Simulation summary

gaseous CoHCl⁺, triplet, rearranged, cation of: chlorohydridocobalt
functional: ωB97X-D3(BJ)
Co-H distance: 2.923 Å
Co-Cl distance: 2.336 Å
Cl-Co-H angle: 25 degrees

gaseous CoHCl2⁻, quartet, anion of: dichlorohydridocobalt
functional: ωB97X-D3(BJ)
Co-H distance: 1.613 Å
Co-Cl distance (center to ligand): 2.251 Å
Cl-Co-Cl angle: 120 degrees
Cl-Co-H angle: 120 degrees

gaseous CoHF, name: fluorohydridocobalt
functional: ωB97X-D3(BJ)
Co-H distance: 1.575 Å
Co-F distance: 1.770 Å
F-Co-H angle: 180 degrees

the gas-phase ligand exchange Co(CH2CHCH2)(CO)3 + AlH3 → CoH(CO)3 + AlH2(CH2CHCH2)
functional: ωB97X-D3(BJ)
Co-H distance (new bond in the first product): 1.50 Å
Co-H Mayer bond order (new bond in the first product): 0.70
Hirshfeld charge on the Co in the first product: -0.07 e
Al-C distance (new bond in the second product): 2.01 Å
Al-C Mayer bond order (new bond in the second product): 1.56
Hirshfeld charge on the Al in the second product: 0.39 e